Calculations on the (103) facet of K2Mn(SO4)2·2H2O [No. 2] (O4H-terminated, with OH beneath, from the bulk band edges) with HSE06 yield an electron affinity of 0.94 eV.
Calculations on the (10-14) facet of LiRhF6 (lithium rhodium fluoride) [No. 148] (F-terminated, with F beneath, from the bulk band edges) with HSE06 yield an electron affinity of 8.65 eV.
Calculations on the (010) facet of In3PS3 [No. 31] (InS-terminated, with S, InS and InP beneath, from the bulk band edges) with r2SCAN+rVV10 yield an electron affinity of 5.38 eV.
Calculations on the (11-1) facet of InNaGe2O6 pyroxene (NaO-terminated, with Ge beneath, from the bulk band edges) with r2SCAN yield an electron affinity of 4.05 eV.
With HSE06, we obtain for the (100) facet of bismuth disulfide [No. 4] (Bi-terminated, with S beneath, from the bulk band edges) an electron affinity of 3.92 eV.
Calculations on the (110) facet of skutterudite iridium triphosphide (terminated by a half layer of P, with 2 P beneath, from the bulk band edges) with r2SCAN yield an electron affinity of 4.06 eV.
With r2SCAN+rVV10, we obtain for the (130) facet of zirconium trisulphide [No. 63] (S-terminated, with S and ZrS beneath, from the bulk band edges) an electron affinity of 4.69 eV.
With r2SCAN, we obtain for the (110) facet of half-Heusler RhTiSb (RhTiSb-terminated, with RhTiSb beneath, from the bulk band edges) an electron affinity of 3.52 eV.
Calculations on the (112) facet of HgZnS2 (mercury zinc sulfide) [No. 115] (S-terminated, with HgZn beneath, from the bulk band edges) with r2SCAN yield an electron affinity of 4.97 eV.
Calculations on the (10-1) facet of barium diselenide [No. 15] (Se-terminated, with Ba beneath, from the bulk band edges) with r2SCAN+rVV10 yield an electron affinity of 3.99 eV.
Calculations on the (010) facet of barium indium oxide [No. 25] (terminated by a half layer of InO, with O beneath, from the bulk band edges) with HSE06 yield an electron affinity of 2.51 eV.
With HSE06, we obtain for the (001) facet of Ba4Sn3O10 (barium tin oxide) [No. 64] (terminated by a half layer of O, with O beneath, from the bulk band edges) an electron affinity of 2.51 eV.
Calculations on the (100) facet of güggenite (MgCu2O3) (MgCu2O3-terminated, with MgCu2O3 beneath, from the bulk band edges) with r2SCAN yield an electron affinity of 3.75 eV.
With r2SCAN+rVV10, we obtain for the (33-1) facet of Hg2CdS3 (mercury cadmium sulfide) [No. 9] (Hg2CdS3-terminated, with Hg2CdS3 beneath, from the bulk band edges) an electron affinity of 5.64 eV.
Calculations on the (011) surface of K2MoOCl5 [Pnma] (ending in KCl over Cl and OCl, from the bulk band edges) with r2SCAN+rVV10 yield an electron affinity of 4.21 eV.
Calculations on the (211) facet of K2Sn2O3 (potassium tin oxide) [No. 199] (terminated by O (out of KSnO), with Sn beneath, from the bulk band edges) with HSE06 yield an electron affinity of 1.51 eV.